[B3LYP-D4/C-PCM with 12 explicit outer waters] aqueous [TiCl3(H2O)3], octahedral, doublet: average titanium–chlorine bond length = 2.428 Å, mean bond length ⟨Ti–O_w⟩ = 2.106 Å, total number of HBs donated to the outer solvating waters = 5, no. of H-bonds accepted from outer H₂O = 5